amorphous HfO2 with 6.7 OH/nm², reaction Ru(tmm)(CO)3 → Ru(tmm)(CO)2* + CO (Ru(tmm)(CO)3 = tricarbonyl(trimethylenemethane)ruthenium) at a full inhibitor layer of 3-hexyne (bound by hexyne + H* → C6H11*; 2.5 per nm²), 1.19 nm² supercell, gas pressure 10 Pa by transition-state theory on rev-vdW-DF2//r2SCAN+rVV10 (remark: not checked against measurements; a higher saddle may lie on the way; from a constrained structure, not a true saddle; one patch of a glass that a learned potential made; the separated products may be too high; with estimated vibrations) -> log10 of the net turnover frequency in s⁻¹ at 150 °C, neglecting competing reactions -38.2, log10 of the net turnover frequency in s⁻¹ at 250 °C, neglecting competing reactions -31.0, log10 of the net turnover frequency in s⁻¹ at 350 °C, neglecting competing reactions -26.1
amorphous SiO2 with 4.1 OH/nm², reaction O-H* + RuCpEt(CO)2 → O-Ru(C5H5)(CO)2* + C2H6 (RuCpEt(CO)2 = dicarbonyl(cyclopentadienyl)(ethyl)ruthenium), 1.45 nm² supercell, gas pressure 10 Pa by transition-state theory on rev-vdW-DF2//r2SCAN+rVV10 (remark: this method missed its lab check on sticking probabilities; an approximate top, which may be no true saddle; one patch of a glass that a learned potential made; the slab has a lower form) -> log10 of the net turnover frequency in s⁻¹ at 150 °C, neglecting competing reactions -2.5, log10 of the net turnover frequency in s⁻¹ at 250 °C, neglecting competing reactions -2.2, log10 of the net turnover frequency in s⁻¹ at 350 °C, neglecting competing reactions -2.0, log10 of the net turnover frequency in s⁻¹ at 450 °C, neglecting competing reactions -1.9
pristine Ru(0001), reaction Ru(PhEt)(Et-chd) → Ru(PhEt)* + Et-chd* (Ru(PhEt)(Et-chd) = (1-ethyl-1,4-cyclohexadiene)(ethylbenzene)ruthenium) at a full inhibitor layer of butanal (bound by butanal → C4H7O* + ½ H2; 3.8 per nm²), less one molecule per cell,, 1.57 nm² supercell, gas pressure 10 Pa by transition-state theory on rev-vdW-DF2//r2SCAN+rVV10 (remark: not checked against measurements; a by-product's leaving isn't counted; a spectator ligand has slipped on or left its metal; from a constrained structure, not a true saddle; the inhibitors move aside, over an unknown barrier; with estimated vibrations) -> log10 of the net turnover frequency in s⁻¹ at 150 °C, neglecting competing reactions -14.5, log10 of the net turnover frequency in s⁻¹ at 250 °C, neglecting competing reactions -11.8, log10 of the net turnover frequency in s⁻¹ at 350 °C, neglecting competing reactions -9.9
amorphous Si3N4 with surface densities of 4.3 NH2 and 4.3 NH per nm², reaction N-H* + Mo(PhEt)2 → N-Mo(PhEt)(PhEt·H)* (Mo(PhEt)2 = bis(ethylbenzene)molybdenum), 1.16 nm² supercell, gas pressure 10 Pa by transition-state theory on ωB97M-V//r2SCAN+rVV10 (remark: r2SCAN+rVV10 missed its lab check on sticking probabilities; a lower path may exist; a structure isn't fully relaxed; crowded by its periodic images; its edge-sharing tetrahedra may be unusually reactive; one patch of a glass that a learned potential made; the product can fall back, so it assumes a further step that takes 1 s; the slab has a lower form; with estimated vibrations) -> log10 of the net turnover frequency in s⁻¹ at 150 °C, neglecting competing reactions -19.0, log10 of the net turnover frequency in s⁻¹ at 250 °C, neglecting competing reactions -18.4, log10 of the net turnover frequency in s⁻¹ at 350 °C, neglecting competing reactions -18.0, log10 of the net turnover frequency in s⁻¹ at 450 °C, neglecting competing reactions -17.7
amorphous Al2O3 with 7.2 OH/nm², reaction O-H* + butanal → O-(butanal·H)*, 1.11 nm² supercell, gas pressure 10 Pa by transition-state theory on r2SCAN+rVV10 (remark: this method missed its lab check on sticking probabilities; includes a surface proton's move; one patch of a glass that a learned potential made; other bonds change too; the product can fall back, so it assumes a further step that takes 1 s; the slab has a lower form; with estimated vibrations) -> log10 of the net turnover frequency in s⁻¹ at 150 °C, neglecting competing reactions -12.4, log10 of the net turnover frequency in s⁻¹ at 250 °C, neglecting competing reactions -12.8, log10 of the net turnover frequency in s⁻¹ at 350 °C, neglecting competing reactions -13.1, log10 of the net turnover frequency in s⁻¹ at 450 °C, neglecting competing reactions -13.4
pristine W(110), reaction HfCp2Cl2 → C10H9Cl2Hf* + H* (by C-H scission; HfCp2Cl2 = dichlorobis(cyclopentadienyl)hafnium) at a full inhibitor layer of butanethiol (bound by BuSH → C4H9* + S* + ½ H2; 2.7 per nm²), 1.48 nm² supercell, gas pressure 10 Pa by transition-state theory on rev-vdW-DF2//r2SCAN+rVV10 (remark: not checked against measurements; assumes that the H is carried off; the inhibitors move aside, over an unknown barrier; with estimated vibrations) -> log10 of the net turnover frequency in s⁻¹ at 150 °C, neglecting competing reactions -12.2, log10 of the net turnover frequency in s⁻¹ at 250 °C, neglecting competing reactions -10.2, log10 of the net turnover frequency in s⁻¹ at 350 °C, neglecting competing reactions -8.8